DFT results

- CdZrN2 [R-3m]: PBEsol wavenumber of the lowest-lying optical phonon at the Brillouin zone centre (negative if imaginary) 72.65 cm⁻¹
- Cd3HgSeS2Te [Cm]: r²SCAN conduction-band effective mass 0.08 m0